First-principles data

r²SCAN+rVV10 run on substrate-free ZrO2 film with a thickness of 5 cation layers, cut parallel to the (111) plane of the polar Pca21 crystal, polarization along the c axis, (1×2) surface cell, 1 O²⁻ added to the positive side and 1 removed from the negative side per 92 Å² (remark: the same calculation in HSE06 missed its lab check; the k-mesh can miss a band edge) finished: depth of the bulk valence band maximum below the vacuum level of the positive polar face = 7.38 eV, bulk-referenced ionization potential of the negatively polarized surface = 7.09 eV
LAK on r²SCAN geometries run on amorphous InGaZnO_x (In/Ga/Zn molar ratio 2/1/1), O atom (bonded to 2 In and 1 Ga; 2.04 Å from the defect) at interstitial H (charge -1; as a hydroxyl; nearest metals Ga at 2.4 Å, In at 2.5 Å, In at 2.6 Å, Zn at 2.7 Å and In at 3.0 Å) (remark: such values missed their lab check; a learned potential made the glass; it may ionize in a larger cell; metals trap two of the electrons, and in HSE06 such forms are almost never as stable as charge +1) finished: ¹⁷O C_Q = 4.59 MHz
CCSD(T)//ωB97X-D3(BJ) run on electron-impact ion-pair formation from gas-phase C2F5I giving C2F5⁺ and I⁻, parent molecule: pentafluoroiodoethane (remark: not checked against measurements) finished: thermochemical threshold at 0 K = 8.53 eV
rev-vdW-DF2 run on SiH2OC(CF3)(CHC(CF3)(O)) adsorbed on Ir(111) (remark: a pose with a barely broken bond is lower; some starts fell apart, so it may be short-lived) finished: internal Si-H bond length of the adsorbate = 1.50 Å, maximum C-F bond length within the adsorbate = 1.36 Å
harmonic transition-state theory on r²SCAN+rVV10//rev-vdW-DF2 run on elementary step CH3NCH2* → CH2NCH2* + H* at the Hf/N-terminated (100) surface of HfN (remark: the same calculation in rev-vdW-DF2 missed its lab check on barriers; the program warned about an electronic state) finished: log10 of the forward rate constant in s⁻¹ at 200 °C = 7.3, log10 of the forward rate constant in s⁻¹ at 300 °C = 8.2, log10 of the forward rate constant in s⁻¹ at 400 °C = 8.8, log10 of the site-normalized backward rate constant in s⁻¹ at unit coverages, 300 °C = 10.1, log10 of the probability of reaction per surface impingement from the gas at 300 °C = 0.0
ωB97X-D3(BJ) run on gaseous Mg(allyl)⁺, singlet, cation of: (allyl)magnesium finished: shortest Mg–C bond length (central atom to ligand) = 2.054 Å, largest Mg–C separation between centre and ligand = 2.260 Å
HSE06 hybrid DFT run on P42/nmc-phase ZrO2 with 6.25% La and 6.25% Al cation substitution, compensated by vacancies on 3.12% of the O sites, cell and ions relaxed to zero stress, single Zr28La2Al2O62 SQS cell (remark: the same calculation in r2SCAN+rVV10 missed its lab check; the tetragonal cell is distorted, and is tetragonal only on average) finished: mean strain-clamped static permittivity, electronic plus ionic = 27.6, smallest principal static relative permittivity, strain-clamped = 23.8, middle principal static relative permittivity at fixed strain = 29.1, greatest principal value of the static relative permittivity tensor at zero strain change = 29.9
scalar-relativistic MP2 run on boron–nickel neutral-atom pair in isolation, lowest state found, referenced to the free atoms (remark: not checked against measurements) finished: interaction potential at an internuclear distance of 0.1 Å = 9939.0 eV, interaction potential at an internuclear distance of 0.125 Å = 6924.0 eV, interaction potential at an internuclear distance of 0.15 Å = 5039.7 eV, interaction potential at an internuclear distance of 0.2 Å = 2876.7 eV, interaction potential at an internuclear distance of 0.25 Å = 1763.2 eV, interaction potential at an internuclear distance of 0.3 Å = 1148.9 eV
CCSD(T)//ωB97X-D3(BJ) run on gaseous Rh(allyl), name: (allyl)rhodium (remark: not checked against measurements; more diffuse functions might bind the anion more) finished: adiabatic electron affinity = 0.32 eV, anion VDE = 0.29 eV
r²SCAN + spin-orbit coupling run on LiRuGa2 (Fm-3m), structure optimized with r2SCAN finished: average Fermi velocity = 7.99 ×10⁵ m/s
r²SCAN+rVV10 run on a free-standing (001) film of 7 cation layers cut from polar orthorhombic (Pca21) Hf0.5Zr0.5O2, polar axis c, Hf and Zr in alternate planes, bare, faces named by its polarization as cut (remark: not checked against measurements; the film left that phase as it relaxed, and what it became depends on the search) finished: mean cation q_Bader (cation layer 7 from the +P face) = 2.60 e
harmonic transition-state theory on rev-vdW-DF2 run on elementary step CH3NH2* + * → CH2NH2* + H* on NiSi2(111) with Si termination (remark: this method missed its lab check on barriers) finished: log10 of the forward rate constant in s⁻¹ at 200 °C = -6.6, log10 of the forward rate constant in s⁻¹ at 300 °C = -3.1, log10 of the forward rate constant in s⁻¹ at 400 °C = -0.6, log10 of the site-normalized backward rate constant in s⁻¹ at unit coverages, 300 °C = -1.4, log10 of the probability of reaction per surface impingement from the gas at 300 °C = -10.9
DD-PBE0 run on an O vacancy in amorphous In-Ga oxide (In:Ga = 3:1), 180-atom sample no. 3 (remark: a learned potential made the glass; not checked against measurements) finished: (+2/0) charge transition level below the conduction band minimum, between the most stable site of each charge state = -0.08 eV
HSE06 + transition-state theory with a kT/h prefactor run on a regular O atom near the interface of amorphous HfO2 on amorphous In2O3, 2.4 Å into the amorphous In2O3 from interface 1, total charge +1, reaction: O-H → H on another O, sought towards the channel's middle (remark: one path at one site in one model; not checked against measurements) finished: order of magnitude, log10(k/s⁻¹), of the forward rate with zero-point vibrational energy correction at 125 °C = 10.7, order of magnitude, log10(k/s⁻¹), of the forward rate with zero-point vibrational energy correction at 400 °C = 11.9, log10 of the ZPE-corrected reverse rate constant in s⁻¹ at 125 °C = -5.0, log10 of the ZPE-corrected reverse rate constant in s⁻¹ at 400 °C = 2.5
ωB97M-V//ωB97X-D3(BJ) run on gaseous SnF2(NH2), name: amidodifluorotin (remark: not checked against measurements) finished: vertical ionisation energy (VIE) = 9.67 eV, vertical electron affinity (VEA) = 2.59 eV, adiabatic electron affinity = 3.24 eV, anion VDE = 3.79 eV
DFT (PBEsol) run on fluorinated monoclinic HfO2(-111), with 18.3 F per nm², band of the Hf-F stretch of F bonded to two Hf (mixed with the antisymmetric Hf-F stretch of F bonded to three Hf; skeletal bend at Hf bonded to five F and three O; 6 modes per cell), cell area 1.3 nm² (remark: not checked against measurements; less sure, as it couples to atoms that were held) finished: IIR per cell (E ⊥ surface) = 49 km/mol
scalar-relativistic MP2 run on helium–nickel neutral-atom pair in isolation, lowest state found, referenced to the free atoms (remark: not checked against measurements) finished: interaction potential at an internuclear distance of 0.6 Å = 65.58 eV, interaction potential at an internuclear distance of 0.7 Å = 37.71 eV, interaction potential at an internuclear distance of 0.8 Å = 21.54 eV, interaction potential at an internuclear distance of 0.9 Å = 12.14 eV, interaction potential at an internuclear distance of 1 Å = 6.889 eV, interaction potential at an internuclear distance of 1.1 Å = 4.207 eV
r2SCAN meta-GGA run on amorphous InGaZnO4 of low density (4.75 g/cm³), O atom (neighbours Ga at 1.79 Å (which has 4 O), Ga at 1.80 Å (3 O); 2.81 Å from the defect) at an O vacancy holding one H (charge -1; as H on metal; the missing O was bonded to 2 In, 1 Ga and 1 Zn; nearest metals Ga at 1.7 Å, Zn at 2.6 Å, In at 2.6 Å, In at 3.0 Å and Zn at 3.4 Å) (remark: such values missed their lab check; a learned potential made the glass; it may ionize in a larger cell; metals trap two of the electrons, and in HSE06 such forms are almost never as stable as charge +1; includes a lasting rearrangement of the glass) finished: ¹⁷O C_Q = -6.45 MHz, quadrupolar asymmetry = 0.62
ωB97M-V//ωB97X-D3(BJ) run on gaseous Mo(allyl)(CO)⁻, triplet, anion of: (allyl)(carbonyl)molybdenum (remark: a ground state's spin is unsure) finished: ΔE_elec (quintet − triplet) = -0.03 eV
harmonic transition-state theory on rev-vdW-DF2 run on reaction Ti(CH3CH(CH2)CH3)(N(CH3)2)2Cl* + H* → Ti(N(CH3)2)2Cl* + CH3CH(CH3)CH3* on Al-terminated γ-TiAl(110) (remark: this method missed its lab check on barriers) finished: log₁₀(k1/s⁻¹), forward step, per site with θ = 1 for each adsorbed reactant, T = 200 °C = 3.5, log₁₀(k1/s⁻¹), forward step, per site with θ = 1 for each adsorbed reactant, T = 300 °C = 5.2, log₁₀(k1/s⁻¹), forward step, per site with θ = 1 for each adsorbed reactant, T = 400 °C = 6.4, log10 of the site-normalized backward rate constant in s⁻¹ at unit coverages, 300 °C = -1.8
r2SCAN meta-GGA run on wurtzite AlN with B on 25% of the cation sites, stress-free, one quasi-random Al36B12N48 cell (remark: the same calculation in r2SCAN+rVV10 missed its lab check) finished: high-frequency dielectric constant perpendicular to the c axis = 4.37, extraordinary component of the high-frequency dielectric tensor, E ∥ c = 4.56
r2SCAN meta-GGA run on near-interface N vacancy in Si2N2O/Si(001), 1.7 Å into a-Si2N2O from interface 2, 3 Si neighbors, EF = E_VBM(Si), N2 molecule reference (remark: one site in one model; not checked against measurements) finished: formation energy for a defect charge of 0 = 3.51 eV, formation energy for a defect charge of -1 = 4.38 eV
r²SCAN+rVV10 run on SiCl4 on the rutile GeO2 (110) surface, bare, molecularly adsorbed at 0.93 per nm² (remark: at best metastable, as a reacted form is lower in r2SCAN+rVV10) finished: total Bader charge summed over the adsorbate atoms, net of nuclear charge = 0.08 e, adsorption-induced vacuum level shift = -0.68 eV
PW6B95-D3(BJ)//ωB97X-D3(BJ) run on gas-phase proton-transfer reaction MoO2I2 + CH3OH → MoO2(CH3O)I + HI (remark: the same calculation in ωB97M-V missed its lab check on transition metals' reaction enthalpies) finished: enthalpy of reaction at 298 K = 11.5 kJ mol⁻¹
r²SCAN-D4//ωB97X-D3(BJ) run on dissociation of an isolated InH2Br molecule into InH2 and Br⁻ upon capture of a free electron (remark: not checked against measurements) finished: thermochemical threshold at 0 K = 0.35 eV
B3LYP-D4/C-PCM run on first intermediate in the aqueous cleavage of the B-N bond of B(NH2)(OH)-NHB(NH2)2 (a cluster model of boron nitride) by OH⁻, 3 further explicit waters, etchant at 1 mol/L, associative path; at this point: adduct finished: internuclear distance of the scissile B–N bond to the leaving group = 1.522 Å
r²SCAN ΔSCF run on amorphous InGaZnO_x (In/Ga/Zn molar ratio 5/1/3), O atom (of a hydroxyl; neighbours Zn at 2.04 Å (which has 4 O), Zn at 2.11 Å (4 O), In at 2.30 Å (5 O); H at 0.991 Å; 0.99 Å from the defect) at an O vacancy holding two H (charge +2; as one H on metal and a hydroxyl; the missing O was bonded to 2 In and 1 Zn; nearest metals In at 2.0 Å, In at 2.1 Å, Zn at 2.3 Å, In at 3.2 Å and Zn at 3.3 Å) (remark: a learned potential made the glass; without the cell's charged background, about 0.2 eV higher per unit of positive charge) finished: oxygen 1s core-level binding energy minus its mean value in the film without defects = 1.46 eV
transition-state theory on ωB97M(2)//PBE0-D3(BJ) run on gas-phase reaction ZnMe(iBu) → ZnHMe + Me2C=CH2 (remark: not checked against measurements) finished: log10 of the high-pressure-limit rate constant in s⁻¹ at 200 °C = -7.1, log10 of the high-pressure-limit rate constant in s⁻¹ at 300 °C = -3.5, log10 of the high-pressure-limit rate constant in s⁻¹ at 400 °C = -1.0
transition-state theory on r²SCAN+rVV10 (no better than guessing on published processes) run on bare W(110) versus amorphous Si3N4 with 4.3 NH2 and 4.3 NH per nm², initial uptake of dichlorobis(cyclopentadienyl)hafnium after the inhibitor (dimethylamino)trimethylsilane (100 Pa; a layer with a one-molecule gap in each cell wherever it stays), under 10 Pa of precursor (remark: this method missed its lab check on sticking probabilities; first steps on ideal surfaces, not a film's selectivity; one patch of a glass that a learned potential made; the reference surface relaxed to a lower form; the slab has a lower form; this approach missed its lab check on selectivity; uptake on W(110) may be too high) finished: lg of the substrate-to-substrate uptake rate ratio, W(110) divided by Si3N4, T = 150 °C = 8.2, lg of the substrate-to-substrate uptake rate ratio, W(110) divided by Si3N4, T = 250 °C = 7.2
PBEsol on r²SCAN geometries run on Ru on W's site in amorphous W50Si20N30, mean over sites (remark: not checked against measurements; a learned potential made the glass; sites were chosen for an easy hop of the host's atom) finished: attractive interaction energy with a neighbouring W vacancy (negative if repulsive) = 0.15 eV, barrier to jump into a neighbouring W vacancy = 1.28 eV, vacancy-mechanism activation energy referenced to W self-diffusion, ΔEm − Eb with Eb positive for attraction = -0.36 eV
r²SCAN+rVV10 run on TiO2 in the anatase structure, film orientation: (112), biaxial strain: +1%, space group: C2/c, axes: ideal anatase cell with a ≤ b (remark: this method missed its lab check; r2SCAN+rVV10 missed a lab check of how strain shifts anatase's soft mode) finished: soft-mode frequency (E ∥ a) = 233 1/cm, soft-mode frequency (E ∥ b) = 233 1/cm, soft-mode frequency (E ∥ c) = 334 1/cm, fraction of the a-axis ionic permittivity due to the soft mode = 0.44, b-axis soft-mode contribution normalized to the b-axis ionic dielectric constant = 0.44, proportion of the ionic dielectric response along c arising from the soft phonon = 0.99
DFT-LDA run on oxygen-deficient Al-doped rutile TiO2 (2 Ti-site Al and 1 O vacancy in 12 f.u.), lowest arrangement found, stress-free, space group Pm, the ideal rutile cell's axes a ≤ b, single domain at 0 K and fixed strain (remark: the same calculation in r2SCAN+rVV10 missed its lab check; seems to include a switch that may be irreversible; the cell is polar, so this may be a frozen ferroelectric's response; undoped rutile TiO2 comes out much too soft) finished: effective dielectric constant along the c axis over a ±1 MV/cm field range = 223, induced dipole moment per unit volume at 1 MV/cm along +c or −c, whichever is dielectrically stiffer = 14.98 μC/cm², volumetric energy density stored at a c-axis bias of 1 MV/cm of the stiffer polarity = 6.02 J/cm³, induced polarization P_ind at E = 1 MV/cm (along c, softer polarity) = 24.32 μC/cm², energy storage density at 1 MV/cm in the softer direction along the c axis = 6.02 J/cm³